Calculated properties

1. CsMo3S3 (P63/m), (0001) surface, 8.8 Å film: HSE06 electron affinity χ 3.92 eV
2. (010)-oriented ordered InCl$_{0.6}$I$_{0.4}$ surface (C2/m), 9.5 Å film: LDA electron affinity χ 3.04 eV
3. avogadrite (potassium borofluoride), (100) surface plane, 8.6 Å film: r²SCAN electron affinity χ 0.41 eV
4. cadmium(II) selenide, (10$\bar{1}$0)-cut slab, about 11 Å thick: LDA electron affinity χ 4.70 eV
5. (001)-oriented tin(IV) oxide surface (Pnma), 16.9 Å film: MVS electron affinity χ 6.21 eV; vs measured: SnO2 (P42/mnm): electron affinity 4.9 eV
6. (010)-oriented ScYTe$_3$ surface (P2$_1$/m), 8.4 Å film: r²SCAN electron affinity χ 4.66 eV
7. (110)-oriented MoSrF$_6$ surface (I4/m), 8.7 Å film: r²SCAN electron affinity χ 4.92 eV
8. ordered GaSe$_{0.75}$S$_{0.25}$ (Cm), atomically thin sheet, 1 layer: r2SCAN+D4 (remark: doubtful) electron affinity χ 3.64 eV
9. tetragonal AuCsBr3 perovskite(100), slab thickness = 7.6 Å: r²SCAN electron affinity χ 5.05 eV
10. CaSn2Br6 (C2/m), sheet, 2 layers: HSE06 electron affinity χ 3.77 eV
11. (311)-oriented fluorite calcium difluoride surface, 11.4 Å film: r²SCAN electron affinity χ 1.08 eV
12. (11$\bar{2}$0)-oriented ZnBeS$_2$ surface (Cm), 5.4 Å film: PBEsol electron affinity χ 4.03 eV
13. Sb6SeTe8, neutral Te vacancy (site 2 of 4) in a sheet, 30-atom cell: r²SCAN electron affinity χ 4.21 eV
14. BaEr2NiO5(1 0 0) surface (Immm), slab thickness = 3.7 Å: HSE06 (remark: doubtful: this k-mesh is coarse for a metal) electron affinity χ 1.52 eV
15. (001)-oriented rubidium permanganate surface (Pnma), 3.8 Å film: PBEsol electron affinity χ 5.14 eV
16. Ag2ClBr (I-42d), (110) surface, 10.6 Å film: r²SCAN electron affinity χ 4.62 eV